Crystal & Case & Method & Remark & Average bond distance between V and the carboxyl O of the ligand [Å] & Mean distance from vanadium to its oxo oxygen atoms [Å] & Mean bond length ⟨V–OH⟩ [Å] & no. of H-bonds donated to outer H₂O & Number of hydrogen bonds donated to the solute by outer-shell water molecules \\
\hline
[VO(C3H3O4)(C3H4O4)(OH)]+ in aqueous media & octahedral, singlet, ligand bound by 4 carboxyl O, protonated at carboxyl O ×3; ligand, in any protonation state: malonate & B3LYP-D4/C-PCM with 12 explicit outer waters & a species often fell apart among outer waters & 2.058 & 1.575 & 1.727 & 4 & 4 \\